Simulation summary

V₃TiO₈ (space group C2/m), applied [100]–[010] shear of +2.25% by MS2 => calculated band gap 0.00 eV
GaS, sheet by DFT-HSE06 => calculated band gap 3.38 eV
Sn₂NbS₆ (space group P-3m1) by DFT-PBE => calculated band gap 0.00 eV
Li2TaNbO6 (space group P4/m), at 8 GPa by GW (G0W0 from PBE) => calculated band gap 3.24 eV
NbTaLu₂O₈ (space group P2) by DFT-r2SCAN => calculated band gap 4.00 eV
Sc₂PbB₂O₇ (space group R32), +2% strain applied along the [0001] axis by DFT-HSE06 => calculated band gap 5.50 eV
ferric vanadate (space group Cmcm), applied [001]–[010] shear of +1.5% by AM05+U (remark: not the ground state) => calculated band gap 1.38 eV [expt.: unstrained FeVO4 (phase I, P-1): band gap = 2.1 eV]
Cd₃S₂Se (space group P3m1), (0001) in-plane biaxial strain of -1.5% by DFT-PBE => calculated band gap 0.60 eV
cubic BTO, under uniaxial strain of +1% in the [110] direction, other dimensions fixed by DFT-r2SCAN => calculated band gap 2.12 eV [expt.: unstrained BaTiO3 (Pm-3m): band gap = 3.41 eV (thermal gap from high-temperature equilibrium conductivity (above 600 C), conductivity minimum vs PO2)]
CsHgSbSe3 (space group Cmc21), -2% biaxial strain in the (100) plane by DFT (LDA) => calculated band gap 0.81 eV [expt.: unstrained CsHgSbSe3 (orthorhombic): band gap = 1.65 eV]
W2Se3Te (space group P3m1) by DFT (LDA) => calculated band gap 0.79 eV
kotoite (Mg₃B₂O₆), (010) in-plane biaxial strain of -4.5% by PBE0@PBE => calculated band gap 8.24 eV
LiNaB₂F₈ (space group Amm2), (010) in-plane biaxial strain of -1% by DFT-PBEsol => calculated band gap 8.20 eV
tin monosulfide, 2D slab by HSE06@PBE => calculated band gap 1.89 eV
BiSbSeTe₂, 2D slab by DFT-r2SCAN => calculated band gap 0.98 eV
CdZn₂O₃ (space group Cmc2₁) by DFT-PBEsol => calculated band gap 0.18 eV
Ga₃In₂AlN₆ (space group Cm), +1.5% strain applied along the [100] axis by HSE06@PBE => calculated band gap 1.99 eV
trigonal potassium hexafluorogermanate, +0.5% strain applied along the [0001] axis by DFT-r2SCAN => calculated band gap 7.04 eV
NbTaRb₂O₆ (space group P4/mmm), applied [110]–[001] shear of +5.4% by DFT (LDA) => calculated band gap 1.38 eV
InGa3Se3S (space group P3m1), at 3 GPa by HSE06@PBE => calculated band gap 1.40 eV
MgCo6Ge6 (space group P6/mmm) by DFT-PBE => calculated band gap 0.00 eV
AlBiO₃ (space group I4/mcm), at 16 GPa by DFT-PBEsol => calculated band gap 1.62 eV
Ni₂ZnO₄ (space group Fd-3m) by DFT-r2SCAN => calculated band gap 0.00 eV
scandium tantalate (space group Pnc2) by DFT-HSE06 => calculated band gap 5.23 eV